Calculated properties

CsLaHf2O6 (P4/mmm, #123) / MACE-MPA-0 (machine-learned potential) / elastic constant C44 80.47 GPa / Poisson's ratio (Hill average) 0.275 / longitudinal speed of sound in a polycrystal 5.895 km/s / transverse speed of sound in a polycrystal 3.285 km/s / elastic Debye temperature 446.7 K